Simulation summary

DFT (LDA) gives C5H12S4 [I-4] (remark: doubtful: it includes the strain energy of another functional's geometry) a formation energy of -0.2 eV/atom.